Computed values

Q: What does a fit to the RPA's screening (on r2SCAN's bands) give for Cd1 Ge1 O6 Te1 (P312, no. 149)?
A: The inverse range of the screening is 1.45 Å⁻¹.

Q: What does PBE0 give for the calcium tin oxide Ca<sub>2</sub>SnO<sub>4</sub> (Pbam, no. 55)?
A: The electronic permittivity is 3.47, the lowest optical vibration at Γ is 107 cm⁻¹ and the highest vibration at Γ, with the longitudinal shift is 665 cm⁻¹.

Task: estimate the G0W0 from r2SCAN (with r2SCAN's spin-orbit coupling added) result for orthorhombic perovskite BiInO<sub>3</sub> (Pna2<sub>1</sub>, no. 33).
Answer: computed least direct gap by G0W0 with spin-orbit coupling 4.09 eV and computed excess of the least direct gap over the band gap by G0W0 with spin-orbit coupling 0.07 eV

Task: estimate the r²SCAN result for alpha-GaGeTe.
Answer: electronic permittivity 9.89, lowest optical vibration at Γ 40 cm⁻¹, highest vibration at Γ, with the longitudinal shift 294 cm⁻¹ and static permittivity across the layers 7.56

Q: What does r²SCAN give for the scandium hafnium oxide Sc<sub>2</sub>HfO<sub>5</sub> (Pnma, no. 62)?
A: The static permittivity is 28.7.

Q: What does r2SCAN+rVV10 give for the copper molybdenum oxide Cu<sub>2</sub>MoO<sub>5</sub> (C2/m, no. 12) (remark: the magnetic order is undecided)?
A: The net moment is 0.12 μB/atom.

Q: What does HSEsol give for ordered AgGaTe<sub>1.5</sub>S<sub>0.5</sub> (C2, no. 5)?
A: The energy of formation is -0.41 eV/atom.

Task: estimate the r2SCAN+rVV10 result for a (001)-oriented ordered GeTe<sub>0.25</sub>S<sub>0.75</sub> surface (P-1, no. 2).
Answer: surface energy 0.23 J/m2

Q: What does r²SCAN give for Fe4Ni (R-3m)?
A: The density is 8.04 g/cm³, the energy above competing phases is 22 meV/atom, the cohesive energy is 4.70 eV/atom and the states at Fermi level is 0.60 per eV per atom.

Task: estimate the r2SCAN+D4 result for the zirconium titanium nitride ZrTi<sub>4</sub>N<sub>2</sub> (R-3m, no. 166).
Answer: density 5.32 g/cm³, energy above competing phases 102 meV/atom and states at Fermi level 0.90 per eV per atom

Task: estimate the Boltzmann equation in r2SCAN+rVV10 result for ilmenite-type ZnTiO3 (R-3).
Answer: share of the lattice thermal conductivity that is tunnelling between modes at 300 K by the Boltzmann equation in r2SCAN 7.68 %, ratio of the best direction's lattice thermal conductivity to the worst's at 300 K by the Boltzmann equation in r2SCAN 1.20, lattice thermal conductivity in its worst direction at 300 K by the Boltzmann equation in r2SCAN 6.10 W/(m K), mean width of the phonons, as a share of their frequency, at 300 K by the Boltzmann equation in r2SCAN 2.92 %, mean lattice thermal conductivity at 300 K by the Boltzmann equation in r2SCAN 6.89 W/(m K) and mean lattice thermal conductivity in r2SCAN with dispersion forces at 300 K in grains of 20 nm 3.09 W/(m K)

Q: What does r2SCAN+rVV10 give for the (110) surface of Pt2ZnGa (Fm-3m)?
A: The work function is 5.04 eV.

Q: What does r2SCAN+D4 give for the (0001) surface of rhombohedral Sb2Te3 (R-3m)?
A: The surface energy is 0.13 J/m2.

Task: estimate the r²SCAN result for a (02-21)-oriented Ag2 O6 Te1 Zr1 surface (R-3, no. 148) (remark: may be polar).
Answer: surface energy 1.22 J/m2

Task: estimate the Boltzmann equation in the hybrid HSE06, with Sc's mass set to 175 result for wolframite-type ScNbO4 (P2/c) (temperature: 300, mass of: Sc, mass: 175.0).
Answer: mean lattice thermal conductivity at 300 K by the Boltzmann equation in HSE06, with one element's mass changed 7.29 W/(m K), lattice thermal conductivity in its best direction at 300 K by the Boltzmann equation in HSE06, with one element's mass changed 9.59 W/(m K), lattice thermal conductivity in its worst direction at 300 K by the Boltzmann equation in HSE06, with one element's mass changed 4.64 W/(m K), ratio of the best direction's lattice thermal conductivity to the worst's at 300 K by the Boltzmann equation in HSE06, with one element's mass changed 2.06, mean lattice thermal conductivity with one isotope of each element at 300 K by the Boltzmann equation in HSE06, with one element's mass changed 7.29 W/(m K) and mean width of the phonons, as a share of their frequency, at 300 K by the Boltzmann equation in HSE06, with one element's mass changed 1.89 %

Task: estimate the r2SCAN+rVV10 result for the thallium yttrium telluride TlYTe<sub>2</sub> (R-3m, no. 166).
Answer: bulk modulus 36 GPa

Q: What does r²SCAN give for BaRhCu2 (R3m)?
A: The logarithmic mean energy of the phonons that couple in r2SCAN is 10.8 meV and the product of λ and the phonons' mean square energy in r2SCAN is 45 meV².

Q: What does r²SCAN give for SrAg (Pnma)?
A: The density is 5.14 g/cm³, the energy above competing phases is -34 meV/atom, the cohesive energy is 2.62 eV/atom and the states at Fermi level is 0.57 per eV per atom.
When SrAg (orthorhombic, Pnma) is measured, the density is 5.13 g/cm³ (X-ray diffraction).

Task: estimate the r²SCAN result for B20 RhSi (P2<sub>1</sub>3, no. 198).
Answer: density 8.48 g/cm³, energy above competing phases 39 meV/atom, cohesive energy 5.86 eV/atom and states at Fermi level 0.12 per eV per atom
Experimentally, it has a density of 8.51 g/cm³ (cubic).

Task: estimate the r²SCAN result for a (11-23)-oriented ordered ZnSe<sub>0.25</sub>S<sub>0.75</sub> surface (R3m, no. 160).
Answer: surface energy 0.67 J/m2

Task: estimate the r²SCAN result for the (010) surface plane of magnesium zinc sulfide Mg<sub>2</sub>ZnS<sub>3</sub> (Cmc2<sub>1</sub>, no. 36).
Answer: surface energy 0.58 J/m2

Task: estimate the r²SCAN result for Ag1 In3 Sb2 Te2 (P-4m2, no. 115).
Answer: density 5.69 g/cm³, energy above competing phases 7 meV/atom and cohesive energy 2.77 eV/atom

Q: What does r2SCAN+rVV10 give for Ge1 Hf1 O5 Sr1 (C2/c, no. 15)?
A: The energy of formation is -3.07 eV/atom.

Task: estimate the r2SCAN, from the Fermi surface result for the iron cobalt germanide Fe<sub>5</sub>Co<sub>6</sub>Ge (Immm, no. 71).
Answer: mean plasma frequency 5.11 eV